PtLi$_{4}$O$_{4}$ in I4/m | HSE06 hybrid DFT (remark: doubtful: it relaxed to a cell whose proportions differ from the given one's by over 8%) | heat of formation -1.40 eV per atom
MoNbS$_{3}$Se in Cm, two-dimensional structure, 1 monolayer | rVV10 | heat of formation -0.89 eV per atom
Bi$_{7}$Hf$_{4}$Sb in I-42m | r2SCAN meta-GGA | heat of formation -0.11 eV per atom
InZnLaMg in F-43m | MS-B86bl (remark: doubtful: it includes the strain energy of another functional's geometry) | heat of formation -0.38 eV per atom
In$_{2}$O$_{3}$ (indium sesquioxide) in C2/m | MACE-MPA-0 (machine-learned potential) | heat of formation -1.67 eV per atom; vs expt.: In2O3 (Ia-3): formation enthalpy = -221.3 kcal/mol (298 K)
CdCsAs in P4/nmm | MS1 (remark: doubtful: it includes the strain energy of another functional's geometry) | heat of formation -0.43 eV per atom
Ca2AlGa3B4O14 in R3 | DFT (PBEsol) | heat of formation -2.55 eV per atom
HfIrSn in F-43m | r2SCAN meta-GGA | heat of formation -0.79 eV per atom
PtTi$_{2}$Si$_{2}$ in P4/mbm | HSE06 hybrid DFT | heat of formation -1.00 eV per atom
Al$_{3}$Au$_{2}$AgSc$_{3}$ in P31c | DFT (PBEsol) | heat of formation -0.67 eV per atom
Bi$_{4}$Y$_{2}$La$_{3}$Sb in Imm2 | vdW-DF-C09 (remark: doubtful: it includes the strain energy of another functional's geometry) | heat of formation -1.05 eV per atom
Pt$_{5}$Ta$_{4}$ in I4/mmm | rSCAN (remark: doubtful: it includes the strain energy of another functional's geometry) | heat of formation -0.54 eV per atom